Simulation summary

formula & space group & case & functional & remark & result \\
\hline
orthorhombic ZrSi$_2$ (zirconium disilicide) & Cmcm & Re$_{i}$ migration, c < a < b setting & DFT (r2SCAN) & - & Bader charge of Re (at the transition state) -1.10 e; magnetic moment of Re (at the transition state) 0 μB; relaxation volume (at the transition state) 17.9 Å³; shortest Re-Si distance (at the transition state) 2.33 Å; shortest Re-Zr distance (at the transition state) 2.80 Å \\
substitutional Re on the Ti site in amorphous TiSi & - & avg. over sites & DFT (r2SCAN) & a learned potential made the glass & Bader charge of Re -0.87 e; Bader volume of Re 20.1 Å³; magnetic moment of Re 0 μB; distance from Re to its nearest atom 2.45 Å \\
one rhenium atom on free-standing monolayer 1H-WS$_2$ with a vacancy of one tungsten and all its six sulfur neighbours & - & at the site where it adsorbs & r2SCAN+rVV10 & - & Bader charge of Re -0.15 e; Hirshfeld moment of Re 1.84 μB; net spin moment 1 μB; shortest Re-W distance 2.92 Å \\
orthorhombic TiSi$_2$ (titanium disilicide) & Fddd & Re$_{i}$ migration, c > b > a & DFT (r2SCAN) & - & Bader charge of Re (at the transition state) -1.73 e; magnetic moment of Re (at the transition state) 0 μB; relaxation volume (at the transition state) 28.9 Å³; shortest Re-Si distance (at the transition state) 2.30 Å; shortest Re-Ti distance (at the transition state) 2.58 Å \\